- the gas-phase dissociative electron attachment e⁻ + CoCp(CO)(N2) → CoCp(CO)⁻ + N2: ωB97M-V//ωB97X-D3(BJ) (remark: not checked against measurements; the double hybrid and the other functionals disagree; a ground state's spin is unsure; spin-contaminated) minimum energy thermochemically required for the reaction at 0 K -0.76 eV
- single Mo vacancy in a freestanding MoSi2N4 monolayer: r2SCAN+rVV10 (remark: not checked against measurements) defect formation energy in the neutral charge state, with the Mo chemical potential set by bcc Mo 8.49 eV